| Crystal | System | Functional | Remark | Result |
|---|---|---|---|---|
| gas-phase abstraction Cu(iPr-amd) + OH → Cu(CH3CH(CH2)NC(CH3)NCH(CH3)CH3) + H2O | iPr-amd: N,N'-diisopropylacetamidinate | ωB97M-V//ωB97X-D3(BJ) | - | Eckart transmission coefficient for the highest-energy transition state at 100 °C 1; Eckart transmission coefficient for the highest-energy transition state at 200 °C 1; Eckart transmission coefficient for the highest-energy transition state at 300 °C 1; Eckart transmission coefficient for the highest-energy transition state at 400 °C 1 |
| gas-phase abstraction Ir(MeCp)(chd) + CH3 → Ir(cyclo[C(CH2)CHCHCHCH])(chd) + CH4 | chd: 1,3-cyclohexadiene | ωB97M-V//ωB97X-D3(BJ) | - | Eckart transmission coefficient for the highest-energy transition state at 100 °C 12; Eckart transmission coefficient for the highest-energy transition state at 200 °C 4.1; Eckart transmission coefficient for the highest-energy transition state at 300 °C 2.5; Eckart transmission coefficient for the highest-energy transition state at 400 °C 1.9 |
| the gas-phase ligand exchange Mo(CH2CHCH2)Cp(CO)2 + AlH3 → MoH(CH2CHCH2)(CO)2 + AlH2Cp | - | ωB97M-V//ωB97X-D3(BJ) | - | Eckart transmission coefficient for the highest-energy transition state at 100 °C 1; Eckart transmission coefficient for the highest-energy transition state at 200 °C 1; Eckart transmission coefficient for the highest-energy transition state at 300 °C 1; Eckart transmission coefficient for the highest-energy transition state at 400 °C 1 |
| gas-phase reaction Hf(CH3O)(MeCp)2(CH3) + Si(NH2)4 → Hf(CH3O)(MeCp)2(NH2) + Si(CH3)(NH2)3 | second reactant: a molecular model of an amino group; surface modeled: silicon nitride | ωB97M-V//ωB97X-D3(BJ) | another of the model's groups binds in the highest saddle, which may lie too low | Eckart transmission coefficient for the highest-energy transition state at 100 °C 1; Eckart transmission coefficient for the highest-energy transition state at 200 °C 1; Eckart transmission coefficient for the highest-energy transition state at 300 °C 1; Eckart transmission coefficient for the highest-energy transition state at 400 °C 1 |
| gas-phase reaction Ru(chd)(CO)2 + Si(OH)(CH3)(OSiH3)2 → RuH(OSi(CH3)(OSiH3)2)(chd)(CO)2 | second reactant: a molecular model of a silanol beside a methyl; surface modeled: a low-k organosilicate; chd: 1,3-cyclohexadiene | ωB97M-V//ωB97X-D3(BJ) | - | Eckart transmission coefficient for the highest-energy transition state at 100 °C 2.6; Eckart transmission coefficient for the highest-energy transition state at 200 °C 1.8; Eckart transmission coefficient for the highest-energy transition state at 300 °C 1.5; Eckart transmission coefficient for the highest-energy transition state at 400 °C 1.3 |
| gas-phase formation of SiH$_2$ClI and HI from SiH$_2$I$_2$ and HCl by protonolysis | - | ωB97M-V//ωB97X-D3(BJ) | - | Eckart transmission coefficient for the highest-energy transition state at 100 °C 1; Eckart transmission coefficient for the highest-energy transition state at 200 °C 1; Eckart transmission coefficient for the highest-energy transition state at 300 °C 1; Eckart transmission coefficient for the highest-energy transition state at 400 °C 1 |
| gas-phase ligand exchange between SiCl$_4$ and Si$_2$H$_6$ to form SiHCl$_3$ and SiH$_3$SiH$_2$Cl | - | ωB97M-V//ωB97X-D3(BJ) | - | Eckart transmission coefficient for the highest-energy transition state at 100 °C 1; Eckart transmission coefficient for the highest-energy transition state at 200 °C 1; Eckart transmission coefficient for the highest-energy transition state at 300 °C 1; Eckart transmission coefficient for the highest-energy transition state at 400 °C 1 |
| the gas-phase oxidative addition PtCl2(CO) + CH3CH2I → Pt(C2H5)Cl2I(CO) | - | ωB97M-V//ωB97X-D3(BJ) | - | Eckart transmission coefficient for the highest-energy transition state at 100 °C 1; Eckart transmission coefficient for the highest-energy transition state at 200 °C 1; Eckart transmission coefficient for the highest-energy transition state at 300 °C 1; Eckart transmission coefficient for the highest-energy transition state at 400 °C 1 |
| bimolecular gas-phase abstraction step H + In(CH$_3$)$_3$ → In(CH$_2$)(CH$_3$)$_2$ + H$_2$ | - | ωB97M-V//ωB97X-D3(BJ) | - | Eckart transmission coefficient for the highest-energy transition state at 100 °C 4.4; Eckart transmission coefficient for the highest-energy transition state at 200 °C 2.4; Eckart transmission coefficient for the highest-energy transition state at 300 °C 1.8; Eckart transmission coefficient for the highest-energy transition state at 400 °C 1.6 |
| gas-phase reaction WCl5 + SiF(OSiH3)3 → WCl4F + SiCl(OSiH3)3 | second reactant: a molecular model of a fluoride; surface modeled: silica | ωB97M-V//ωB97X-D3(BJ) | - | Eckart transmission coefficient for the highest-energy transition state at 100 °C 1; Eckart transmission coefficient for the highest-energy transition state at 200 °C 1; Eckart transmission coefficient for the highest-energy transition state at 300 °C 1; Eckart transmission coefficient for the highest-energy transition state at 400 °C 1 |
| gas-phase reaction HfI4 + SiH3NHSiH3 → Hf(N(SiH3)2)I3 + HI | second reactant: a molecular model of an imide bridge; surface modeled: silicon nitride | ωB97M-V//ωB97X-D3(BJ) | another of the model's groups binds in the highest saddle, which may lie too low | Eckart transmission coefficient for the highest-energy transition state at 100 °C 1.2; Eckart transmission coefficient for the highest-energy transition state at 200 °C 1.1; Eckart transmission coefficient for the highest-energy transition state at 300 °C 1.1; Eckart transmission coefficient for the highest-energy transition state at 400 °C 1.1 |
| silyl-transfer reaction SiH$_2$Cl$_2$ + SiHCl$_3$ → SiH$_2$ClSiCl$_3$ + HCl in the gas phase | - | ωB97M-V//ωB97X-D3(BJ) | - | Eckart transmission coefficient for the highest-energy transition state at 100 °C 2; Eckart transmission coefficient for the highest-energy transition state at 200 °C 1.5; Eckart transmission coefficient for the highest-energy transition state at 300 °C 1.3; Eckart transmission coefficient for the highest-energy transition state at 400 °C 1.2 |
| vapor-phase conversion of WF6 and AlCl3 into WClF5 and AlCl2F by exchange of ligands | - | ωB97M-V//ωB97X-D3(BJ) | - | Eckart transmission coefficient for the highest-energy transition state at 100 °C 1; Eckart transmission coefficient for the highest-energy transition state at 200 °C 1; Eckart transmission coefficient for the highest-energy transition state at 300 °C 1; Eckart transmission coefficient for the highest-energy transition state at 400 °C 1 |
| bimolecular gas-phase abstraction step H + B(CH$_3$)$_3$ → B(CH$_2$)(CH$_3$)$_2$ + H$_2$ | - | ωB97M-V//ωB97X-D3(BJ) | - | Eckart transmission coefficient for the highest-energy transition state at 100 °C 3.9; Eckart transmission coefficient for the highest-energy transition state at 200 °C 2.3; Eckart transmission coefficient for the highest-energy transition state at 300 °C 1.8; Eckart transmission coefficient for the highest-energy transition state at 400 °C 1.5 |
| gas-phase reaction MoO2Br2 + cyclo[CH2SiH2CH2SiH2] → MoO2(CH2SiH2CH2SiH2Br)Br | second reactant: a molecular model of a carbosilane ring of two Si; surface modeled: a low-k organosilicate | ωB97M-V//ωB97X-D3(BJ) | - | Eckart transmission coefficient for the highest-energy transition state at 100 °C 1; Eckart transmission coefficient for the highest-energy transition state at 200 °C 1; Eckart transmission coefficient for the highest-energy transition state at 300 °C 1; Eckart transmission coefficient for the highest-energy transition state at 400 °C 1 |
| the gas-phase abstraction Pt(acac)2 + OH → Pt(CH3C(O)CHC(CH2)O)(acac) + H2O | acac: acetylacetonate | ωB97M-V//ωB97X-D3(BJ) | - | Eckart transmission coefficient for the highest-energy transition state at 100 °C 0.70; Eckart transmission coefficient for the highest-energy transition state at 200 °C 0.72; Eckart transmission coefficient for the highest-energy transition state at 300 °C 0.74; Eckart transmission coefficient for the highest-energy transition state at 400 °C 0.75 |
| the gas-phase abstraction WCl5 + CH3 → WCl4 + CH3Cl | - | ωB97M-V//ωB97X-D3(BJ) | - | Eckart transmission coefficient for the highest-energy transition state at 100 °C 1.1; Eckart transmission coefficient for the highest-energy transition state at 200 °C 1.1; Eckart transmission coefficient for the highest-energy transition state at 300 °C 1; Eckart transmission coefficient for the highest-energy transition state at 400 °C 1 |
| protolytic elimination of HI from TiI4 + CH3OH to form Ti(CH3O)I3 in the gas phase | - | ωB97M-V//ωB97X-D3(BJ) | - | Eckart transmission coefficient for the highest-energy transition state at 100 °C 1.8; Eckart transmission coefficient for the highest-energy transition state at 200 °C 1.4; Eckart transmission coefficient for the highest-energy transition state at 300 °C 1.3; Eckart transmission coefficient for the highest-energy transition state at 400 °C 1.2 |
| bimolecular gas-phase abstraction step H + YCl$_3$ → YCl$_2$ + HCl | - | ωB97M-V//ωB97X-D3(BJ) | - | Eckart transmission coefficient for the highest-energy transition state at 100 °C 1; Eckart transmission coefficient for the highest-energy transition state at 200 °C 1; Eckart transmission coefficient for the highest-energy transition state at 300 °C 1; Eckart transmission coefficient for the highest-energy transition state at 400 °C 1 |
| gas-phase ligand exchange between WOF$_4$ and SiH$_2$Cl$_2$ to form WOClF$_3$ and SiH$_2$ClF | - | ωB97M-V//ωB97X-D3(BJ) | - | Eckart transmission coefficient for the highest-energy transition state at 100 °C 1; Eckart transmission coefficient for the highest-energy transition state at 200 °C 1; Eckart transmission coefficient for the highest-energy transition state at 300 °C 1; Eckart transmission coefficient for the highest-energy transition state at 400 °C 1 |
| the gas-phase ligand exchange Rh(acac)(cod) + Zn(C2H5)2 → Rh(C2H5)(cod) + Zn(C2H5)(acac) | acac: acetylacetonate, cod: 1,5-cyclooctadiene | ωB97M-V//ωB97X-D3(BJ) | - | Eckart transmission coefficient for the highest-energy transition state at 100 °C 1; Eckart transmission coefficient for the highest-energy transition state at 200 °C 1; Eckart transmission coefficient for the highest-energy transition state at 300 °C 1; Eckart transmission coefficient for the highest-energy transition state at 400 °C 1 |
| the gas-phase reaction NH3 + Si(OCH3)(OSiH3)3 → Si(OH)(OSiH3)3 + CH3NH2 | second reactant: a molecular model of a methoxy group; surface modeled: silica | ωB97M-V//ωB97X-D3(BJ) | - | Eckart transmission coefficient for the highest-energy transition state at 100 °C 1.4; Eckart transmission coefficient for the highest-energy transition state at 200 °C 1.2; Eckart transmission coefficient for the highest-energy transition state at 300 °C 1.1; Eckart transmission coefficient for the highest-energy transition state at 400 °C 1.1 |
| gas-phase abstraction reaction of IrH(CO)$_4$ with OH to give Ir(CO)$_4$ and H$_2$O | - | ωB97M-V//ωB97X-D3(BJ) | - | Eckart transmission coefficient for the highest-energy transition state at 100 °C 1; Eckart transmission coefficient for the highest-energy transition state at 200 °C 1; Eckart transmission coefficient for the highest-energy transition state at 300 °C 1; Eckart transmission coefficient for the highest-energy transition state at 400 °C 1 |
| the gas-phase reaction HN(CH3)2 + Si(OH)(OSiH3)3 → H2O + Si(OSiH3)3(N(CH3)2) | second reactant: a molecular model of a lone silanol; surface modeled: silica | ωB97M-V//ωB97X-D3(BJ) | - | Eckart transmission coefficient for the highest-energy transition state at 100 °C 1; Eckart transmission coefficient for the highest-energy transition state at 200 °C 1; Eckart transmission coefficient for the highest-energy transition state at 300 °C 1; Eckart transmission coefficient for the highest-energy transition state at 400 °C 1 |
| gas-phase formation of Al(NH$_2$NH)(C$_2$H$_5$)$_2$ and C$_2$H$_6$ from Al(C$_2$H$_5$)$_3$ and N$_2$H$_4$ by protonolysis | - | ωB97M-V//ωB97X-D3(BJ) | - | Eckart transmission coefficient for the highest-energy transition state at 100 °C 3.1; Eckart transmission coefficient for the highest-energy transition state at 200 °C 2.1; Eckart transmission coefficient for the highest-energy transition state at 300 °C 1.7; Eckart transmission coefficient for the highest-energy transition state at 400 °C 1.5 |
| gas-phase abstraction pathway from RhCl3 + H to RhCl2 + HCl | - | ωB97M-V//ωB97X-D3(BJ) | - | Eckart tunneling factor at the highest transition state (100 °C, doublet path) 1; Eckart tunneling factor at the highest transition state (200 °C, doublet path) 1; Eckart tunneling factor at the highest transition state (300 °C, doublet path) 1; Eckart tunneling factor at the highest transition state (400 °C, doublet path) 1 |
| vapor-phase conversion of PtCl2(CO) into PtH(CH3O)Cl2(CO) via CH3OH oxidative addition | - | ωB97M-V//ωB97X-D3(BJ) | - | Eckart transmission coefficient for the highest-energy transition state at 100 °C 1.4; Eckart transmission coefficient for the highest-energy transition state at 200 °C 1.2; Eckart transmission coefficient for the highest-energy transition state at 300 °C 1.2; Eckart transmission coefficient for the highest-energy transition state at 400 °C 1.1 |
| the gas-phase protolysis GeH4 + N2H4 → GeH3NHNH2 + H2 | - | ωB97M-V//ωB97X-D3(BJ) | - | Eckart transmission coefficient for the highest-energy transition state at 100 °C 4.9; Eckart transmission coefficient for the highest-energy transition state at 200 °C 2.4; Eckart transmission coefficient for the highest-energy transition state at 300 °C 1.8; Eckart transmission coefficient for the highest-energy transition state at 400 °C 1.5 |
| gas-phase oxidative addition Pt(CH3)2(cod) + CH4 → PtH(CH3)3(cod) | cod: 1,5-cyclooctadiene | ωB97M-V//ωB97X-D3(BJ) | - | Eckart transmission coefficient for the highest-energy transition state at 100 °C 1.8; Eckart transmission coefficient for the highest-energy transition state at 200 °C 1.4; Eckart transmission coefficient for the highest-energy transition state at 300 °C 1.3; Eckart transmission coefficient for the highest-energy transition state at 400 °C 1.2 |
| gas-phase oxidative addition Rh(acac)(cod) + NH3 → RhH(acac)(NH2)(cod) | acac: acetylacetonate, cod: 1,5-cyclooctadiene | ωB97M-V//ωB97X-D3(BJ) | - | Eckart transmission coefficient for the highest-energy transition state at 100 °C 2.1; Eckart transmission coefficient for the highest-energy transition state at 200 °C 1.6; Eckart transmission coefficient for the highest-energy transition state at 300 °C 1.3; Eckart transmission coefficient for the highest-energy transition state at 400 °C 1.2 |
| gas-phase reaction Si(CH3)3(N(CH3)2) + Si(OCH3)(OSiH3)3 → Si(CH3)3(OCH3) + Si(OSiH3)3(N(CH3)2) | second reactant: a molecular model of a methoxy group; surface modeled: silica | ωB97M-V//ωB97X-D3(BJ) | - | Eckart transmission coefficient for the highest-energy transition state at 100 °C 1; Eckart transmission coefficient for the highest-energy transition state at 200 °C 1; Eckart transmission coefficient for the highest-energy transition state at 300 °C 1; Eckart transmission coefficient for the highest-energy transition state at 400 °C 1 |
| the gas-phase protolysis MoCp(CO)2(NO) + HI → MoI(CO)2(NO) + CpH | - | ωB97M-V//ωB97X-D3(BJ) | - | Eckart transmission coefficient for the highest-energy transition state at 100 °C 1.1; Eckart transmission coefficient for the highest-energy transition state at 200 °C 1.1; Eckart transmission coefficient for the highest-energy transition state at 300 °C 1; Eckart transmission coefficient for the highest-energy transition state at 400 °C 1 |